Simulation summary

We ran r2SCAN+U on K2Fe(SO4)2·2H2O in P-1 and found that its second-order elastic constant C44 is 14.2 GPa, its second-order elastic constant C55 is 24.6 GPa, its second-order elastic constant C66 is 13.4 GPa, its second-order elastic constant C14 is 6.2 GPa, its second-order elastic constant C15 is -2.0 GPa and its second-order elastic constant C16 is -5.7 GPa. We ran r2SCAN meta-GGA on Na2HgF4 in I4_1/amd and found that its cell volume per atom is 13.4 A^3/atom. We ran r2SCAN meta-GGA on Zr3CoAl3Sn2 in P-62m and found that its DOS at EF with SOC is 0.34 per eV per atom. When ScInSnF6 in P3m1 is calculated with r2SCAN+rVV10, the electron DOS mass mde is 1.7 m0, the conduction band effective density of states Nc at room temperature is 5.6e+19 cm⁻³, the energy distance from the lowest conduction band to the next is 0.46 eV, the valence-band hole effective mass is 6.2 m0, the hole DOS effective mass is 7.9 m0 and the 300 K effective density of valence-band states NV is 5.6e+20 cm⁻³. When Sc3IrIn3Si2 in P-62m is calculated with r2SCAN meta-GGA, the PDOS(EF) of scandium 3d orbitals per eV per atom of Sc is 0.53, the PDOS(EF) of iridium 5d orbitals per eV per atom of Ir is 0.15, the PDOS(EF) of indium 5s orbitals per eV per atom of In is 0.013, the PDOS(EF) of indium 5p orbitals per eV per atom of In is 0.11 and the PDOS(EF) of silicon 3p orbitals per eV per atom of Si is 0.063. We ran r2SCAN meta-GGA on Sc3Sn7 in Cmmm and found that its optical reflectivity R at 450 nm is 62 %, its optical reflectivity R at 550 nm is 64 %, its optical reflectivity R at 633 nm is 66 % and its optical reflectivity R at 650 nm is 66 %. When AgBiSBr2 in Cmcm is calculated with r2SCAN+rVV10, the electron DOS mass mde is 0.60 m0, the conduction band effective density of states Nc at room temperature is 1.2e+19 cm⁻³, the energy distance from the lowest conduction band to the next is 0.86 eV, the valence-band hole effective mass is 0.82 m0, the hole DOS effective mass is 0.98 m0 and the 300 K effective density of valence-band states NV is 2.4e+19 cm⁻³. We ran r2SCAN+rVV10 on KBaInBr6 in P-31c and found that its average QTAIM charge of K is 0.86 e, its average QTAIM charge of Ba is 1.59 e, its average QTAIM charge of In is 1.55 e and its average QTAIM charge of Br is -0.67 e. When Cr2VMoO6 in R3 is calculated with HSE06 hybrid DFT, the calculated Eg is 2.29 eV. When Sr2Ni3PdSb4 in P-4m2 is calculated with HSE06 hybrid DFT, the calculated Eg is 0.00 eV. When CaPb2SnSe4 in P2/m is calculated with r2SCAN+rVV10 shifted to the HSE06 gap, the refractive index at 589 nm for light polarized along b is 4.22, the 589 nm refractive index along an indicatrix axis inclined at 48° to a is 4.28 and the principal refractive index at 589 nm (axis inclined 29° to c) is 4.56. When Au4ZnIn in Imma is calculated with r2SCAN meta-GGA, the ⟨ε2^inter⟩ (800–2500 nm) is 35. We ran r2SCAN meta-GGA on Hf2GaAl6 in C2/m and found that its PDOS(EF) of hafnium 5d orbitals per eV per atom of Hf is 0.52, its PDOS(EF) of gallium 4s orbitals per eV per atom of Ga is 0.016, its PDOS(EF) of gallium 4p orbitals per eV per atom of Ga is 0.078 and its PDOS(EF) of aluminum 3p orbitals per eV per atom of Al is 0.16. When Pb(SCN)2 in C2/c is calculated with r2SCAN+rVV10, the second-order elastic constant C11 is 52.5 GPa, the second-order elastic constant C12 is 34.3 GPa, the second-order elastic constant C13 is 18.4 GPa, the second-order elastic constant C22 is 60.8 GPa, the second-order elastic constant C23 is 25.0 GPa and the second-order elastic constant C33 is 54.2 GPa. When KLiTe in P4/nmm is calculated with r2SCAN+rVV10, the electron DOS mass mde is 0.27 m0, the conduction band effective density of states Nc at room temperature is 3.5e+18 cm⁻³, the energy distance from the lowest conduction band to the next is 0.50 eV, the valence-band hole effective mass is 1.1 m0, the hole DOS effective mass is 4.0 m0 and the 300 K effective density of valence-band states NV is 2e+20 cm⁻³. We ran HSE06 hybrid DFT on NaLiPuO3 in P2_1/m and found that its calculated minimum direct energy gap is 2.83 eV. When Ca2Au2InGa3 in Cm is calculated with r2SCAN meta-GGA, the ΔEf is -0.62 eV/atom. We ran r2SCAN meta-GGA on LaRuRh2B in P4/mmm and found that its absorption cross section per unit volume of a small sphere in water from 400 to 700 nm is 12 μm²/μm³ and its absorption cross section per unit volume of a small sphere in water from 700 to 1350 nm is 6.6 μm²/μm³. When IrPtSi2 in Pmc2_1 is calculated with r2SCAN meta-GGA, the ⟨ε2^inter⟩ (800–2500 nm) is 7.5. We ran r2SCAN+rVV10 on C22H24Eu2O16 in P-1 and found that its electron effective mass parallel to the layers is 36 m0, its electron DOS mass mde is 9.0 m0, its conduction band effective density of states Nc at room temperature is 6.8e+20 cm⁻³, its spacing of the two lowest conduction bands in the spin channel of the CBM is 0.00 eV, its energy offset to the CBM of the other spin channel is 3.28 eV and its valence-band hole effective mass is 17 m0. We ran r2SCAN+rVV10 on Na2BiSnCl8 in P2/m and found that its cell volume per atom is 27.0 A^3/atom. When Ba2Sb2S5 in Ima2 is calculated with r2SCAN+rVV10, the cell volume per atom is 29.8 A^3/atom. We ran r2SCAN meta-GGA on BaCm(PO4)2 in C2/c and found that its Cm spin moment magnitude (with SOC) is 5.81 μ_B and its net spin magnetic moment including spin–orbit interaction is 5.83 μB per formula unit. We ran r2SCAN meta-GGA on Ca2Pd2Cu in Immm and found that its real part of the relative permittivity at 633 nm is -3.0 and its Im(ε) at 633 nm is 11.